Simulation summary

DFT (r2SCAN) gives Ru-99 Mossbauer data on SnGaRhRu [No. 216] an isomer shift against Ru metal (Ru) of -0.76 mm/s and a quadrupole coupling (Ru) of 0.00 mm/s. DFT (r2SCAN) gives Ru-99 Mossbauer data on Ga$_5$RuMg [No. 123] an isomer shift against Ru metal (Ru) of -0.41 mm/s, a quadrupole coupling (Ru) of 0.40 mm/s, a field gradient Vzz (Ru) of 5.22 ×10²¹ V/m² and a field gradient's asymmetry (Ru) of 0.00.